ordered Si<sub>0.5</sub>Ge<sub>0.125</sub>Sn<sub>0.375</sub> (Pmm2, no. 25), at 0.5 gigapascals by rev-vdW-DF2 → volume 26 Å³/atom
In<sub>2</sub>Ga<sub>4</sub>PAs<sub>5</sub> (Pmm2, no. 25), [001] axis strained uniaxially by -1.2% by evGW0@PBEsol → calculated band gap 1.0 eV
Co<sub>2</sub>NiAl (P4/mmm, no. 123) by r2SCAN → volume 11 Å³/atom
LiZn2GaO4 (I-42m) by PBEsol → calculated smallest direct gap 1.775 eV